First-principles data

Crystal; Symmetry; Method; Fraction of incident solar radiation absorbed by a flat surface [%]; −Re(ε)/Im(ε) at a wavelength of 633 nm; R at 633 nm [%]; Visible light transmission (VLT) at 10 nm film thickness [%]; Reflectance difference between polarizations at 633 nm [points]
Pd2InTe; Fm-3m; r²SCAN+rVV10; 44; 0.00; 40; 26; 0